{"formula": "β-silicon nitride", "sg": "P6₃/m, #176", "case": "substitutional B impurity at the Si site, charge 0, spin 1/2, about Cs symmetry, nucleus: Si with 4 N at 1.73 to 1.75 Å, 4.13 Å from the atom with the most spin, mean of 2 alike", "xc": "PBEsol on HSE06 geometries", "Voronoi spin population of the atom [electrons]": 0.000}
{"formula": "wurtzite AlN co-doped with Zn (8.33% of cation sites) and V (4.17% of cation sites)", "case": "stress-free, one quasi-random Al42Zn4V2N48 cell", "xc": "DFT-PBEsol", "remark": "not checked against measurements", "unit-cell edge length a [Å]": 3.127, "unit-cell parameter c [Å]": 5.006}
{"formula": "gaseous IrCl(NH2)⁻", "case": "triplet, anion of: amidochloroiridium", "xc": "r2SCAN-D4//ωB97X-D3(BJ)", "remark": "the singlet is spin-contaminated, so the true gap may differ much", "S–T gap E_singlet − E_triplet (without ZPVE) [eV]": 0.16}
{"formula": "N₂H₄(ad) → NH₂NH(ad) + H(ad) on Cp/Ru(0001) (Cp precoverage 1.3 × 10¹⁴ cm⁻²)", "case": "1.59 nm² cell", "xc": "harmonic transition-state theory on optB88-vdW//rev-vdW-DF2", "remark": "the same calculation in rev-vdW-DF2 missed its lab check on clean surfaces' barriers; any barrier to entering the layer is left out", "log10 of the reactive uptake coefficient at 300 °C, excluding site blocking by the layer": 0.0}
{"formula": "an O vacancy in amorphous Ga-Zn oxide (Ga:Zn = 5:1)", "case": "174-atom sample no. 2", "xc": "HISS", "remark": "a learned potential made the glass; not checked against measurements", "Ec − E(+2/0), lowest-energy site for each charge state [eV]": 0.53}
{"formula": "borophosphosilicate glass (Si₂₈B₆P₄O₇₅, B:P:Si = 3:2:14)", "case": "reaction P-O + H2 → P-H + H-O of one molecule with one P-O bond, at one 1.56 Å bond picked for a low transition state, with the attacked P bonded to 4 O, and the leaving O to 1 P and 1 Si at an angle of 152° to the bond", "xc": "r2SCAN on r2SCAN+rVV10 geometries", "remark": "not checked against measurements; the glass is a bond-switching model", "energy of the molecular precursor state relative to the gas-phase molecule plus the empty glass [eV]": 0.39}
{"formula": "amorphous InGaZnO4", "case": "In atom (bonded to 5 O; 3.16 Å from the defect) at an O vacancy (charge +2; the missing O was bonded to 3 In; nearest metals In at 2.1 Å, In at 2.2 Å, In at 2.2 Å, Zn at 3.0 Å and In at 3.2 Å)", "xc": "DFT (r2SCAN)", "remark": "not checked against measurements; a learned potential made the glass; without the cell's charged background, about 0.2 eV higher per unit of positive charge; with the core hole its sign may differ", "initial-state In 1s binding energy relative to the average for indium in the defect-free film [eV]": -0.21, "In 1s binding energy shift without final-state effects, relative to the same atom in the absence of the defect [eV]": -0.04}
{"formula": "the head-to-tail 90° domain wall on (011) in polar orthorhombic (Pca21) HfO2", "case": "a twin that exchanges b and c, by the operation (-a,c,b)", "xc": "LDA on r2SCAN+rVV10 geometries", "remark": "not checked against measurements", "σDW [mJ/m²]": 617.1, "coherent domain-wall motion barrier per step, with O kept in its cation tetrahedron [mJ/m²]": 136.4}
{"formula": "silicon", "sg": "Fd3̄m, #227", "case": "Co interstitial at the 30° Shockley partial dislocation, Burgers vector 1/6⟨112⟩, line along ⟨110⟩, glide plane (111), core structure: glide set, with its core atoms paired along the line, one defect per 15.4 Å of line", "xc": "DFT (r2SCAN)", "remark": "this method missed its lab check; for the charge and state that HSE06 prefers", "binding energy to the dislocation (positive = attractive) at a Fermi level 0.14 eV above the VBM [eV]": 0.23, "binding energy to the dislocation (positive = attractive) at a Fermi level 0.73 eV above the VBM [eV]": 0.84}
{"formula": "Rh", "sg": "Fm-3m", "case": "free-standing 1.76 nm thick (111) film, 8 atomic layers, 300 K, current along [1-21]", "xc": "DFT (r2SCAN)", "remark": "not checked against measurements; the relaxation wasn't fully converged; magnetic here, unlike the bulk, perhaps spuriously; its moments are unsure; functionals differ widely on its moments", "ballistic conductance per width G/W at -0.2 eV relative to the Fermi level [G₀/nm]": 43.2, "ballistic conductance per width G/W at -0.1 eV relative to the Fermi level [G₀/nm]": 40.8, "ballistic conductance per width G/W at +0.1 eV relative to the Fermi level [G₀/nm]": 40.2, "ballistic conductance per width G/W at +0.2 eV relative to the Fermi level [G₀/nm]": 39.9}
{"formula": "gaseous InCl3(NH3)", "case": "name: amminetrichloroindium", "xc": "ωB97X-D3(BJ)", "indium–chlorine distance (centre to ligand) [Å]": 2.318, "In–N interatomic distance [Å]": 2.275, "θ_Cl-In-Cl [degrees]": 118, "Cl–In–N angle [degrees]": 98}
{"formula": "gas-phase reaction AsCl2 → AsCl + Cl", "xc": "r2SCAN-D4//PBE0-D3(BJ)", "enthalpy of bond dissociation at 298 K [kJ mol⁻¹]": 315.9}
{"formula": "decomposition of adsorbed CHCHC to adsorbed CHC and adsorbed CH on Hf/N-terminated HfN(100)", "xc": "RPBE//rev-vdW-DF2", "remark": "the program warned about an electronic state", "activation barrier relative to the adsorbed reactant [eV]": 1.89}
{"formula": "Al(CH₃CH(CH₂)CH₃)Cl₂* → Al(CH₃CH(CH₂)CH₃)Cl* + Cl* on the Al-terminated Al₃Ta(110) surface", "xc": "rev-vdW-DF2", "remark": "this method missed its lab check", "activation barrier relative to the adsorbed reactant [eV]": 0.52, "transition-state level on the energy profile, with the gas-phase reactant as zero [eV]": -1.64}
{"formula": "CoSi₂(111) without adsorbates, its outer trilayer consisting of one Co plane between two Si planes", "case": "N atom (in N2; bonded to N) of reacted N2O (split into N2 (on Co) and O (on Si)), coverage 0.91 per nm²", "xc": "r2SCAN on r2SCAN+rVV10 geometries", "remark": "other products may be lower", "N Bader charge (ground state) [e]": 0.30, "Bader charge on N in the core-hole state, including the charge of the hole [e]": -0.63, "Bader electron gain ΔN of the adsorbate in response to core ionization (overestimates the transferred charge)": 0.98}
{"formula": "In-Zn-O in the amorphous phase (In:Zn at. ratio 1:2)", "case": "O atom (bonded to 3 Zn; to 1 In and 3 Zn without the defect; 2.94 Å from the defect) at an O vacancy holding one H (charge +1; as H on metal; the missing O was bonded to 1 In and 2 Zn; nearest metals Zn at 1.9 Å, In at 2.0 Å, Zn at 2.0 Å, In at 3.2 Å and Zn at 3.3 Å)", "xc": "DFT (r2SCAN)", "remark": "such values missed their lab check; a learned potential made the glass", "oxygen-17 quadrupolar coupling C_Q [MHz]": 3.47, "EFG tensor asymmetry": 0.17}
{"formula": "SiO₂ (amorphous, 1.4 free OH/nm²)", "case": "one impact of a neutral 50 eV Ar atom, incident at 30° from the normal, on a line that passes 1.84 Å from O 1.0 Å below the top and 1.53 Å from O 2.8 Å below the top, slab at 0 K, depths below the host's highest atom, negative above it", "xc": "r2SCAN molecular dynamics", "remark": "one trajectory, not a mean; a learned potential made the glass", "Ek(slab) after 26.4 fs [eV]": 0.95, "Ek(slab) after 30.8 fs [eV]": 1.22, "Ek(slab) after 48.3 fs [eV]": 1.74, "Ek(slab) after 69.2 fs [eV]": 9.60, "Ek(slab) after 80.6 fs [eV]": 10.77, "Ek(slab) after 93.1 fs [eV]": 10.42}
{"formula": "amorphous 1:3:6 indium-gallium-zinc oxide", "case": "Zn atom (with a share of the trapped electrons; neighbours O at 1.93, 2.05 and 2.06 Å; nearest metal Zn at 2.50 Å; 3.02 Å from the defect) at interstitial H (charge -1; as a hydroxyl; nearest metals Ga at 2.3 Å, Zn at 2.4 Å, Zn at 2.5 Å, Zn at 2.6 Å and Zn at 2.6 Å)", "xc": "DFT (r2SCAN)", "remark": "not checked against measurements; a learned potential made the glass; metals trap two of the electrons, and in HSE06 such forms are almost never as stable as charge +1; includes a lasting rearrangement of the glass; without the cell's charged background, about 0.2 eV higher per unit of positive charge; with the core hole its sign may differ", "initial-state Zn 1s binding energy relative to the average for zinc in the defect-free film [eV]": 0.68, "Zn 1s binding energy shift without final-state effects, relative to the same atom in the absence of the defect [eV]": 0.55}
{"formula": "Si₄O₅N₂ on a Si(001) substrate", "case": "Si dangling bond (backed by three Si, a centre of the Pb family) near the interface, 0.9 Å into the Si from interface 1, total charge 0, reaction: Si• + H2 → Si-H + H", "xc": "hybrid DFT (HSE06)", "remark": "one path at one site in one model; the released atom ends up bonded, not free; the reactants have a lower arrangement; this method missed its lab check", "energy of the initial state with respect to the neutral dangling bond plus free H₂ [eV]": 0.74}
{"formula": "carbon–sodium neutral-atom pair in isolation", "case": "lowest electronic state found, relative to the separate atoms", "xc": "scalar-relativistic r2SCAN", "remark": "not checked against measurements", "interaction energy at a separation of 0.7 Å [eV]": 65.90, "interaction energy at a separation of 0.8 Å [eV]": 41.36, "interaction energy at a separation of 0.9 Å [eV]": 27.12, "interaction energy at a separation of 1 Å [eV]": 18.57, "interaction energy at a separation of 1.1 Å [eV]": 13.05, "interaction energy at a separation of 1.2 Å [eV]": 9.227}
{"formula": "reaction Al(MeCp)(CH3)2* → Al(CH3)2* + (MeCp)* on Al/Sc-terminated Al3Sc(111)", "xc": "r2SCAN+rVV10//rev-vdW-DF2", "remark": "the same calculation in rev-vdW-DF2 missed its lab check", "activation barrier relative to the adsorbed reactant [eV]": 0.12, "transition-state level on the energy profile, with the gas-phase reactant as zero [eV]": -1.41}
{"formula": "ligand-exchange pathway from SnCl₄ + SiH₂I₂ to SnCl₃I + SiH₂ClI in the gas phase", "xc": "PW6B95-D3(BJ)//ωB97X-D3(BJ)", "remark": "not checked against measurements", "ΔH‡(298 K) relative to separated reactants on the singlet surface [kJ mol⁻¹]": 85.9}
{"formula": "In₂O₃ with an amorphous structure", "case": "In atom (bonded to 6 O at 2.12 to 2.40 Å), defect-free, quenched sample 4", "xc": "LAK on r2SCAN geometries", "remark": "such values missed their lab check, which had only other elements; a learned potential made the glass", "C_Q (e²qQ/h) of ¹¹⁵In [MHz]": 272}
{"formula": "4H-SiC", "sg": "P63mc", "case": "Ca on Si's site, in its lowest form at each charge", "xc": "DFT (r2SCAN)", "remark": "not checked against measurements", "P_min (q = -2, EF at VBM), lowest principal value of the elastic dipole tensor Pij (P > 0 for expansion) [eV]": 20.7, "middle principal elastic dipole moment at charge -2, Fermi level at VBM (sign convention: positive expands the crystal) [eV]": 20.7, "largest eigenvalue of the defect force-dipole tensor at charge -2, with the Fermi level at the valence band edge (positive when the defect expands the lattice) [eV]": 22.2}
{"formula": "gas-phase oxidative addition Ru(acac)2(CO) + HCl → RuH(acac)2Cl(CO)", "case": "acac: acetylacetonate", "xc": "ωB97M-V//ωB97X-D3(BJ)", "remark": "this method missed its lab check on transition metals' reaction enthalpies; a species has a lower, rearranged form", "ΔH_rxn at 298 K [kJ mol⁻¹]": 35.0, "Gibbs free energy change for the reaction at 100 °C and 1 bar [kJ mol⁻¹]": 89.2, "Gibbs free energy change for the reaction at 200 °C and 1 bar [kJ mol⁻¹]": 103.9, "Gibbs free energy change for the reaction at 300 °C and 1 bar [kJ mol⁻¹]": 118.6, "Gibbs free energy change for the reaction at 400 °C and 1 bar [kJ mol⁻¹]": 133.1}
{"formula": "amorphous In-Ga-Zn oxide (In:Ga:Zn = 4:2:3)", "case": "24 Zn atoms, defect-free, quenched sample 2", "xc": "DFT (r2SCAN)", "remark": "not checked against measurements; a learned potential made the glass", "rms deviation of per-atom initial-state Zn 1s shifts from their mean [eV]": 0.29, "minimum initial-state Zn 1s binding energy shift relative to the mean [eV]": -0.73, "largest upward shift of the Zn 1s core-level binding energy from its site-averaged value (initial-state model) [eV]": 0.53}
{"formula": "bare Mo(110)", "case": "reaction PhNMe2 → C8H10N* + H* (by C-H scission; PhNMe2 = N,N-dimethylaniline), 1.12 nm² cell", "xc": "optB88-vdW//r2SCAN+rVV10", "remark": "r2SCAN+rVV10 missed its lab check on barriers", "activation barrier from the adsorbed state [eV]": 1.00, "energy of the transition state with respect to the separated reactants [eV]": -2.04}
{"formula": "rocksalt MgO with 4 Mg replaced by Be in a supercell of 16 formula units", "case": "one quasi-random cell, (111) film at 0% biaxial strain, space group P1", "xc": "DD-PBE0 on r2SCAN+rVV10 geometries", "remark": "not checked against measurements; for one orientation of the dopants", "calculated electronic band gap [eV]": 7.9}
{"formula": "dissociation of adsorbed CH₂CNH into CH₂CN* and H* on Al-terminated RuAl(100)", "xc": "optB88-vdW//rev-vdW-DF2", "remark": "the same calculation in rev-vdW-DF2 missed its lab check", "activation barrier relative to the adsorbed reactant [eV]": 1.58, "transition-state level on the energy profile, with the gas-phase reactant as zero [eV]": -0.95}
{"formula": "diamond-cubic Ge", "sg": "Fd-3m", "case": "Pt on Ge's site, neutral", "xc": "HSE06 (partly with r2SCAN force constants) + T-matrix", "remark": "not checked against measurements; rough, as its electronic state depends on the k-points; rough, as an atom is too loosely held to be harmonic; the force constants are rough", "phonon frequency at the scattering resonance [THz]": 0.33}
{"formula": "Mo-site Ta in free-standing 2H-MoSe₂ single layer", "xc": "hybrid DFT (HSE06)", "remark": "such sites, shapes and spins missed their lab check", "net spin polarization N_↑ − N_↓ in the +1 charge state [Bohr magnetons]": 0.0, "d(Ta–Se) to the nearest neighbour at q = +1 [Å]": 2.53, "net spin polarization N_↑ − N_↓ in the 0 charge state [Bohr magnetons]": 1, "d(Ta–Se) to the nearest neighbour at q = 0 [Å]": 2.53, "net Bader charge of Ta in the 0 charge state [e]": 1.68, "net spin polarization N_↑ − N_↓ in the -1 charge state [Bohr magnetons]": 0.0}
{"formula": "bimolecular gas-phase abstraction step CH₃ + RhH(CO)₄ → CH₄ + Rh(CO)₄", "xc": "ωB97M-V//ωB97X-D3(BJ)", "ratio of the Eckart tunneling-corrected to the uncorrected rate constant for the highest TS at 100 °C": 1, "ratio of the Eckart tunneling-corrected to the uncorrected rate constant for the highest TS at 200 °C": 1, "ratio of the Eckart tunneling-corrected to the uncorrected rate constant for the highest TS at 300 °C": 1, "ratio of the Eckart tunneling-corrected to the uncorrected rate constant for the highest TS at 400 °C": 1}